Compound & Symmetry & Case & Method & Remark & Result & lab value \\
\hline
HfZr2TaN4 & P4mm, tetragonal & - & WC & - & DOS within ~0.2 eV of EF 0.343 states/eV per atom & - \\
CuBiH4 & Cmmm, orthorhombic & - & DFT-LDA & - & DOS within ~0.2 eV of EF 0.230 states/eV per atom & - \\
MnFeAs2O6 & Cm, monoclinic & - & PBEsol+U & - & DOS within ~0.2 eV of EF 0.108 states/eV per atom; spin polarization near the Fermi level 40.12 %; maximum spin magnetic moment on a single atom 4.365 μB & - \\
fcc Ni & - & - & GGA-PBEsol & - & DOS within ~0.2 eV of EF 1.631 states/eV per atom; average vF 2.919 10⁵ m/s; spin polarization near the Fermi level -79.28 %; G_Hill 110.8 GPa; VRH Young's modulus 286.6 GPa; elastic tensor component C11 322.4 GPa & shear modulus = 76 GPa (fcc), Young's modulus = 200 GPa (fcc), C11 = 246.5 GPa (single crystal, 293 K, adiabatic) \\
HfMoSi2C4 & P3m1, trigonal & (0001) plane strained biaxially by -3% & RPBE & doubtful & DOS within ~0.2 eV of EF 0.257 states/eV per atom & - \\
Fe2PtNi & Pmm2, orthorhombic & (010) plane strained biaxially by -1.5% & r2SCAN meta-GGA & - & DOS within ~0.2 eV of EF 0.748 states/eV per atom; average vF 3.429 10⁵ m/s; spin polarization near the Fermi level -63.78 %; maximum spin magnetic moment on a single atom 3.008 μB & - \\
NiFe9 & P-6m2, hexagonal & - & r2SCAN meta-GGA & - & DOS within ~0.2 eV of EF 1.060 states/eV per atom; spin polarization near the Fermi level -74.92 %; maximum spin magnetic moment on a single atom 2.769 μB & Fe0.9Ni0.1 (alloy, Im-3m): ordered moment = 2.41 μB (polycrystal, for Fe, 298 K, disordered, neutron scattering) \\
WP & Fm-3m, cubic & at 2.5 GPa & GGA-PBEsol & - & DOS within ~0.2 eV of EF 1.048 states/eV per atom; enthalpy per atom referenced to the WC-type polymorph 840.0 meV/atom & - \\